{"formula": "bare TiN(100)", "case": "Mo(CO)6 adsorbed on a full inhibitor layer of 3-hexyne (bound by hexyne → C6H9* + ½ H2; 2.8 per nm²), 1.78 nm² cell, gas at 10 Pa", "xc": "transition-state theory on rev-vdW-DF2//r2SCAN+rVV10", "remark": "not checked against measurements; its electronic state is in doubt; with estimated vibrations", "log10 of the fractional coverage of physisorbed or chemisorbed intact molecules in equilibrium with the gas at 250 °C, not counting reactions": -10.1}
{"formula": "disordered RuO2 layer on Ru(0001), with 3.8 OH per nm² (a model of ruthenium's native oxide)", "case": "bis(ethylcyclopentadienyl)ruthenium adsorbed on a full inhibitor layer of aniline (bound by aniline + OH* → C6H6N* + H2O; 3.8 per nm²), less one molecule per cell,, 1.57 nm² cell, gas at 10 Pa", "xc": "transition-state theory on optB88-vdW//r2SCAN+rVV10", "remark": "not checked against measurements; its electronic state is in doubt; one patch of a glass that a learned potential made; with estimated vibrations", "log10 of the fractional coverage of physisorbed or chemisorbed intact molecules in equilibrium with the gas at 250 °C, not counting reactions": -0.4}
{"formula": "HfO₂(1̄11) (monoclinic, hydroxylated, terminal OH 2.3/nm², bridging OH 2.3/nm²)", "case": "bis(ethylcyclopentadienyl)ruthenium adsorbed on a full inhibitor layer of (dimethylamino)trimethylsilane (bound by SiMe3(NMe2) + H* → SiC3H9* + C2H7N; 3.1 per nm²), 1.31 nm² periodic slab, gas held at 10 Pa", "xc": "transition-state theory on r2SCAN+rVV10", "remark": "not checked against measurements; crowded by its periodic images; with estimated vibrations", "log10 of the fractional coverage of physisorbed or chemisorbed intact molecules in equilibrium with the gas at 250 °C, not counting reactions": -8.9}
{"formula": "non-crystalline SiO₂ with 4.1 surface OH groups per square nanometer", "case": "bis(ethylcyclopentadienyl)ruthenium adsorbed on a full inhibitor layer of (tert-butyl)(dimethylamino)dimethylsilane (bound by SiMe2(tBu)(NMe2) + H* → SiC6H15* + C2H7N; 2.1 per nm²), less one molecule per cell,, 1.45 nm² periodic slab, gas held at 10 Pa", "xc": "transition-state theory on rev-vdW-DF2//r2SCAN+rVV10", "remark": "not checked against measurements; one patch of a glass that a learned potential made; the slab has a lower form; with estimated vibrations", "log10 of the fractional coverage of physisorbed or chemisorbed intact molecules in equilibrium with the gas at 250 °C, not counting reactions": -7.5}
{"formula": "clean Cu(111) surface", "case": "H2 adsorbed on a full inhibitor layer of CF3COOH (bound by CF3COOH → C2O2F3* + ½ H2; 6.1 per nm²), 1.48 nm² periodic slab, gas held at 10 Pa", "xc": "transition-state theory on r2SCAN+rVV10", "remark": "this method missed its lab check on layers' densities and losses", "log10 of the fractional coverage of physisorbed or chemisorbed intact molecules in equilibrium with the gas at 250 °C, not counting reactions": -10.8}
{"formula": "clean W(110) surface", "case": "bis(cyclopentadienyl)dimethylhafnium adsorbed on a full inhibitor layer of aniline (bound by aniline → C6H6N* + ½ H2; 2.7 per nm²), 1.48 nm² periodic slab, gas held at 10 Pa", "xc": "transition-state theory on optB88-vdW//r2SCAN+rVV10", "remark": "not checked against measurements; its electronic state is in doubt; with estimated vibrations", "log10 of the fractional coverage of physisorbed or chemisorbed intact molecules in equilibrium with the gas at 250 °C, not counting reactions": -5.5}
{"formula": "clean Ru(101̄0) surface", "case": "tetrakis(dimethylamido)hafnium adsorbed on a full inhibitor layer of aniline (bound by aniline → C6H6N* + ½ H2; 3.3 per nm²), 0.92 nm² periodic slab, gas held at 10 Pa", "xc": "transition-state theory on optB88-vdW//r2SCAN+rVV10", "remark": "not checked against measurements; crowded by its periodic images; its electronic state is in doubt; r2SCAN+rVV10's magnetism here may be an artefact; with estimated vibrations", "log10 of the fractional coverage of physisorbed or chemisorbed intact molecules in equilibrium with the gas at 250 °C, not counting reactions": -4.2}
{"formula": "θ-TaN(0001) (full NH layer at the lattice positions of the next N)", "case": "(dimethylamino)trimethylsilane adsorbed, 0.89 nm² periodic slab, gas held at 10 Pa", "xc": "transition-state theory on optB88-vdW//r2SCAN+rVV10", "remark": "not checked against measurements; a structure isn't fully relaxed; its electronic state is in doubt", "log10 of the fractional coverage of physisorbed or chemisorbed intact molecules in equilibrium with the gas at 250 °C, not counting reactions": -6.7}
{"formula": "Si(110):H with one Si–H bond per top-layer atom", "case": "tricarbonyl(2,3-dimethylbutadiene)ruthenium adsorbed, 1.25 nm² periodic slab, gas held at 10 Pa", "xc": "transition-state theory on r2SCAN+rVV10", "remark": "not checked against measurements", "log10 of the fractional coverage of physisorbed or chemisorbed intact molecules in equilibrium with the gas at 250 °C, not counting reactions": -10.2}
{"formula": "model native oxide of W: a-WO₃, 4.1 OH nm⁻²", "case": "H2 adsorbed on a full inhibitor layer of butylphosphonic acid (bound by BuPO3H2 + OH* → PC4H10O3* + H2O; 1.4 per nm²), 1.46 nm² periodic slab, gas held at 10 Pa", "xc": "transition-state theory on HSE06-D3(BJ)//r2SCAN+rVV10", "remark": "r2SCAN+rVV10 missed its lab check on layers' densities and losses; one patch of a glass that a learned potential made", "log10 of the fractional coverage of physisorbed or chemisorbed intact molecules in equilibrium with the gas at 250 °C, not counting reactions": -8.1}
{"formula": "bare Mo(110)", "case": "Mo(CO)6 adsorbed on a full inhibitor layer of acetic acid (bound by AcOH → C2H3O* + O* + ½ H2; 3.9 per nm²), 1.54 nm² cell, gas at 10 Pa", "xc": "transition-state theory on rev-vdW-DF2//r2SCAN+rVV10", "remark": "not checked against measurements; with estimated vibrations", "log10 of the fractional coverage of physisorbed or chemisorbed intact molecules in equilibrium with the gas at 250 °C, not counting reactions": -9.0}
{"formula": "β-Si3N4(0001) with 6.0 OH and 6.0 NH per nm², carrying the product of O-H* + Mo(PhEt)2 → O-Mo(PhEt)(PhEt·H)*", "case": "H2 adsorbed, 1.50 nm² periodic slab, gas held at 10 Pa", "xc": "transition-state theory on rev-vdW-DF2//r2SCAN+rVV10", "remark": "not checked against measurements; the reference surface relaxed to a lower form; the slab has a lower form", "log10 of the fractional coverage of physisorbed or chemisorbed intact molecules in equilibrium with the gas at 250 °C, not counting reactions": -7.7}
{"formula": "bare Co(0001)", "case": "MoCl5 adsorbed on a full inhibitor layer of butylphosphonic acid (bound by BuPO3H2 → PC4H10O3* + ½ H2; 5.4 per nm²), 1.47 nm² cell, gas at 10 Pa", "xc": "transition-state theory on rev-vdW-DF2//r2SCAN+rVV10", "remark": "not checked against measurements; the adsorbed precursor is ionized, so this holds only at about one per cell; with estimated vibrations", "log10 of the fractional coverage of physisorbed or chemisorbed intact molecules in equilibrium with the gas at 400 °C, not counting reactions": -7.8}
{"formula": "Cu2O(100) with 5.6 bridging OH per nm² (a model of copper's native oxide), carrying the product of O-H* + Ru(EtCp)(dmpd) → O-Ru(EtCp)* + Hdmpd", "case": "H2 adsorbed, 1.43 nm² periodic slab, gas held at 10 Pa", "xc": "transition-state theory on optB88-vdW//r2SCAN+rVV10", "remark": "not checked against measurements; the precursor's own reaction is doubtful", "log10 of the fractional coverage of physisorbed or chemisorbed intact molecules in equilibrium with the gas at 250 °C, not counting reactions": -7.7}
{"formula": "bare W-terminated WC(0001)", "case": "tetrakis(dimethylamido)hafnium adsorbed on a full inhibitor layer of (dimethylamino)trimethylsilane (bound by SiMe3(NMe2) → SiC4H12N* + CH3*; 1.1 per nm²), 0.88 nm² periodic slab, gas held at 10 Pa", "xc": "transition-state theory on rev-vdW-DF2//r2SCAN+rVV10", "remark": "not checked against measurements; with estimated vibrations", "log10 of the fractional coverage of physisorbed or chemisorbed intact molecules in equilibrium with the gas at 250 °C, not counting reactions": -7.6}
{"formula": "hydroxylated monoclinic ZrO2(-111), with 4.5 bridging OH per nm², carrying the product of O-H* + MoOF4 → O-MoOF3* + HF", "case": "H2 adsorbed, 1.33 nm² cell, gas at 10 Pa", "xc": "transition-state theory on ωB97M-V//r2SCAN+rVV10", "remark": "not checked against measurements; includes a rearrangement of the surface", "log10 of the fractional coverage of physisorbed or chemisorbed intact molecules in equilibrium with the gas at 250 °C, not counting reactions": -9.2}
{"formula": "non-crystalline Al₂O₃ with 7.2 surface OH groups per square nanometer", "case": "(cyclopentadienyl)indium adsorbed on a full inhibitor layer of aniline (bound by aniline + OH* → C6H6N* + H2O; 4.5 per nm²), 1.11 nm² periodic slab, gas held at 10 Pa", "xc": "transition-state theory on r2SCAN+rVV10", "remark": "not checked against measurements; one patch of a glass that a learned potential made; the slab has a lower form; with estimated vibrations", "log10 of the fractional coverage of physisorbed or chemisorbed intact molecules in equilibrium with the gas at 250 °C, not counting reactions": -9.6}
{"formula": "non-crystalline TiO₂ with 4.1 surface OH groups per square nanometer", "case": "HfCl4 adsorbed on a full inhibitor layer of trimethoxy(propyl)silane (bound by Si(nPr)(OMe)3 + H* → SiC5H13O2* + CH4O; 2.0 per nm²), 1.46 nm² periodic slab, gas held at 10 Pa", "xc": "transition-state theory on r2SCAN+rVV10", "remark": "not checked against measurements; it binds more strongly between the inhibitors; one patch of a glass that a learned potential made; with estimated vibrations", "log10 of the fractional coverage of physisorbed or chemisorbed intact molecules in equilibrium with the gas at 250 °C, not counting reactions": -0.1}
{"formula": "wurtzite CoO(0001) with 5.7 bridging OH per nm² (a model of native cobalt oxide)", "case": "MoCl5 adsorbed on a full inhibitor layer of 3-hexyne (bound by hexyne + H* → C6H11*; 2.8 per nm²), 1.40 nm² periodic slab, gas held at 10 Pa", "xc": "transition-state theory on rev-vdW-DF2//r2SCAN+rVV10", "remark": "not checked against measurements; the adsorbed precursor is ionized, so this holds only at about one per cell; this method nearly closes the oxide's gap; with estimated vibrations", "log10 of the fractional coverage of physisorbed or chemisorbed intact molecules in equilibrium with the gas at 400 °C, not counting reactions": -5.8}
{"formula": "Si₀.₅Ge₀.₅(100)-(2×1) slab with one Cl adsorbed on each atom of the surface dimers", "case": "Si3H8 adsorbed, 1.22 nm² periodic slab, gas held at 10 Pa", "xc": "transition-state theory on ωB97M-V//r2SCAN+rVV10", "remark": "not checked against measurements; one random arrangement of the alloy", "log10 of the fractional coverage of physisorbed or chemisorbed intact molecules in equilibrium with the gas at 250 °C, not counting reactions": -9.1}
{"formula": "amorphous MoO₃ with 4.1 × 10¹⁴ OH/cm² (model of Mo native oxide)", "case": "tricarbonyl(trimethylenemethane)ruthenium adsorbed on a full inhibitor layer of butylphosphonic acid (bound by BuPO3H2 + OH* → PC4H10O3* + H2O; 3.4 per nm²), 1.46 nm² periodic slab, gas held at 10 Pa", "xc": "transition-state theory on optB88-vdW//r2SCAN+rVV10", "remark": "not checked against measurements; one patch of a glass that a learned potential made; with estimated vibrations", "log10 of the fractional coverage of physisorbed or chemisorbed intact molecules in equilibrium with the gas at 250 °C, not counting reactions": -7.6}